Calculated properties

As vacancy near the Al<sub>2</sub>O<sub>3</sub>/In-terminated InAs(001) interface, 8.2 Å into the InAs from interface 2, the lower cation-terminated (001) face of InAs against Al2O3, at a site bonded to 4 In; HISS (remark: one site in one model; one charge is only metastable; a charge may be bound only by the small cell; the same calculation in HSE06 missed its lab check); -1/-2 trap level above the InAs valence band edge: 1.40 eV